Calculated properties

With vdW-DF-cx, we obtain for Au₂Ag (Cmcm) a density of states N(E) averaged over approximately E_F ± 0.4 eV of 0.269 states/eV per atom.